Q: What does RPBE on r2SCAN geometries give for the recoil ejection of H from the surface of GaAs(110) with OH on all top-layer Ga sites and H on all top-layer As sites, one per site (outermost H coordinated to 1 O of the surface, kicked straight out along the normal, lateral cell area 1.35 nm², 0 K) (remark: not checked against measurements)?
A: The frozen-geometry removal energy E_rem of neutral H is 4.89 eV.